Simulation summary

When a neutral indium vacancy (site 1 of 3) in Sc3In5 (#65) (32 atoms/cell) is calculated with SCAN+rVV10, the density of electronic states g(E) within roughly 0.4 eV on either side of the Fermi level is 0.608 states/eV per atom.
We ran DFT-HSE06 on a (001) slab of GeSi3 (#59) (d_slab = 21.9 Å, hydrogen termination) and found that its nucleus-to-nucleus film thickness excluding hydrogen atoms is 20.52 Å and its smallest separation between two non-hydrogen atoms is 2.344 Å.
When a (110) slab of Hf5Co4Zn (#123) (film thickness 4.4 Å) is calculated with HISS, the density of electronic states g(E) within roughly 0.2 eV on either side of the Fermi level is 0.294 states/eV per atom, the spin polarization ratio near the Fermi energy is -5.00 % and the maximum local spin moment is 1.561 Bohr magnetons.
When KICl2 (P63/mmc) is calculated with DFT-r2SCAN, the theoretical energy band gap is 2.3 eV.
We ran DFT-r2SCAN on a (010) slab of Mg2Pt3Pd8 (#2) (film thickness 17.7 Å) and found that its surface energy per unit area is 1.7 J m⁻².
When a (100) slab of Sc4Ru3Co (#139) (film thickness 11.1 Å) is calculated with DFT-r2SCAN, the theoretical energy band gap is 0.0 eV.
We ran PET-OMAD-S (machine-learned potential) on Pd2Au4In5Sn3 (P1) and found that its mean atomic volume is 22 Å³ per atom.
When InGa2P2As (P3m1) is calculated with DFT-HSE06, the theoretical largest spacing between adjacent energy levels near the Fermi level is 1.495 eV and the theoretical energy separation between the highest filled and lowest empty states is 1.495 eV.
When the (100) surface of Ni2Ge3O8 (C2/m) (14.1 Å film) is calculated with rigid-ion Morse (force field), the surface energy per unit area is 0.9 J m⁻².
We ran r²SCAN+D3(BJ) on Mg2Ag2BiSb (#74) and found that its density of electronic states g(E) within roughly 0.4 eV on either side of the Fermi level is 0.148 states/eV per atom.
We ran DFT-PBEsol on RuPtNi2Al4 (P4mm) and found that its elastic tensor component C33 is 250.8 GPa, its elastic tensor component C44 is 111.3 GPa, its ν_VRH is 0.325, its longitudinal sound speed in the polycrystalline material is 5.852 km/s, its aggregate shear-wave velocity V_S is 2.980 km/s and its Debye temperature from elastic constants is 425.4 K.
We ran DFT-HSE06 on a (11-20) slab of Co4NiCu (#156) (film thickness 4.9 Å) (remark: doubtful: the run may have ended in a false, metastable or unconverged electronic or spin state) and found that its workfunction is 4.4 eV.
When Au substituting for Cu in MgCu4In (F-43m) (1 in 16) is calculated with TM (remark: doubtful: it includes the strain energy of another functional's geometry), the substitution energy is -0.2 eV.
We ran DFT-HSE06 on a neutral selenium-on-sodium antisite defect (site 1 of 4) in Na4MgSi2Se6 (#5) (pure-element reservoirs, 26-atom supercell) (remark: doubtful: it includes the strain energy of another functional's geometry) and found that its E_form is 4.0 eV.
We ran vdW-DF-cx on an iridium-on-zinc substitution (site 1 of 3) in α-Zn3P2 (site fraction 1/24) (remark: doubtful: it includes the strain energy of another functional's geometry) and found that its substitution energy is 1.0 eV.
When ZrCuGaSe3 (Cmcm) is calculated with HSE12s, the theoretical lowest direct band-gap energy E_dir is 0.939 eV.
We ran mBEEF on the (001) surface of MgHf2S4 (C2/m) (5.5 Å film) and found that its density of electronic states g(E) within roughly 0.2 eV on either side of the Fermi level is 0.654 states/eV per atom.
When a (10-10) slab of CaZnO2 (#152) (film thickness 6.3 Å) is calculated with DFT-r2SCAN, the conduction band minimum below the vacuum level is 2.2 eV.
We ran MACE-MPA-0 (machine-learned potential) on the neutral arsenic self-interstitial in In4Al3AsSb6 (#8) (pure-element reservoirs, 42-atom supercell) and found that its E_form is 1.2 eV.
We ran DFT-r2SCAN on Sb substituting for Mg in MgLa2GeO6 (R-3) (1 in 7) and found that its total spin moment m_s of the cell is 1 Bohr magnetons and its maximum local spin moment is 0.147 Bohr magnetons.
When a manganese-on-chromium substitution (site 2 of 2) in CaCr2Se4 (#10) (site fraction 1/8) is calculated with PBE0 (remark: doubtful: the k-mesh, or the interpolation on it, may be too coarse), the theoretical energy separation between the highest filled and lowest empty states is 0.575 eV.
We ran DFT-PBEsol on a gold-on-tantalum substitution in TaSi2 (#151) (site fraction 1/9) and found that its density of electronic states g(E) within roughly 0.4 eV on either side of the Fermi level is 0.307 states/eV per atom.
When a (110) film of MgIr4 (film thickness ~13 Å, {210}-oriented with respect to the parent cubic axes, Pt in place of the outermost Ir) is calculated with DFT-HSE06, the theoretical energy band gap is 0.0 eV.
We ran DFT-r2SCAN on a germanium-on-sulfur substitution in Ag4TeO4S (#198) (site fraction 1/4) and found that its unit-cell edge length a is 8.751 Å, its doped-site bond distance d_avg, averaged over the 4 nearest neighbours is 1.760 Å and its relative change in volume per atom is 0.257 %.
We ran DFT-PBEsol on a chlorine-on-carbon substitution (next to 6 Zr) in Zr5TiC6 (#2) (site fraction 1/18) (remark: doubtful: it relaxed to a cell whose proportions differ from the given one's by over 8%) and found that its density of electronic states g(E) within roughly 0.4 eV on either side of the Fermi level is 0.199 states/eV per atom.
We ran DFT (LDA) on Na substituting for W in W2C (P-31m) (1 in 18) and found that its density of electronic states g(E) within roughly 0.4 eV on either side of the Fermi level is 0.469 states/eV per atom.
When a cobalt-on-aluminum substitution (next to 3 C) in Al6C3N2 (#166) (site fraction 1/18) is calculated with MACE-MPA-0 (machine-learned potential), the substitution energy is 2.1 eV.
We ran optPBE-vdW on a neutral phosphorus vacancy (site 3 of 7) in In4Ga4P7As (#1) (pure-element reservoirs, 32-atom supercell) (remark: doubtful: it includes the strain energy of another functional's geometry) and found that its E_form is 1.5 eV.
When a neutral selenium vacancy in Zr5Pb3Se (#193) (pure-element reservoirs, 36-atom supercell) is calculated with DFT (LDA) (remark: doubtful: it includes the strain energy of another functional's geometry), the E_form is 2.5 eV.
We ran DFT-PBEsol on a cadmium-on-copper substitution (next to 4 Ag, 4 Co and 4 Cu) in CoAgCu3 (#107) (site fraction 1/15) and found that its density of electronic states g(E) within roughly 0.4 eV on either side of the Fermi level is 0.663 states/eV per atom, its spin polarization ratio near the Fermi energy is -57.65 %, its total spin moment m_s of the cell is 7.949 Bohr magnetons and its maximum local spin moment is 1.638 Bohr magnetons.
When a (100) slab of Au4In2SnSb (#139) (film thickness 5.6 Å) is calculated with DFT-HSE06 (remark: doubtful), the workfunction is 4.4 eV.
When a (110) slab of Cu2HgGeSe2Te2 (#42) (film thickness 8.9 Å) is calculated with HSE12, the theoretical energy band gap is 0.5 eV.